DFT results

interstitial Si near the interface of SiO2 on Si(001) (model 3), 2.3 Å into the amorphous SiO2 from interface 1, bonded to 2 O + 2 Si at charge +2, bonded to 3 Si at charge -2; DFT-r2SCAN (remark: one site in one model; one charge is only metastable; includes a wider rearrangement of the stack; the defect moves or rebonds away from this site; not converged with the cell's size; its depth differs with its charge; the same calculation in HSE06 missed its lab check); (+2/0) charge transition level above the Si VBM: -0.96 eV; (+1/0) charge transition level above the Si VBM: -1.77 eV; (0/-1) charge transition level above the Si VBM: 2.35 eV; (0/-2) charge transition level above the Si VBM: 2.14 eV